{"compound": "V3C2N", "space_group": "Immm", "system": "+1% biaxial strain in the (001) plane", "method": "HISS", "volume [Å³ per atom]": 8.6}
{"compound": "LaSc2In3N6", "space_group": "P3m1", "method": "PET-OMat-S (machine-learned potential)", "lowest optical phonon at the zone centre (negative if imaginary) [cm⁻¹]": 50.74, "mean lattice thermal conductivity at 300 K [W/(m K)]": 3.384, "lattice thermal conductivity across the c axis at 300 K [W/(m K)]": 3.393, "lattice thermal conductivity along the c axis at 300 K [W/(m K)]": 3.365, "mean lattice thermal conductivity at 300 K with a single isotope of each element [W/(m K)]": 3.385}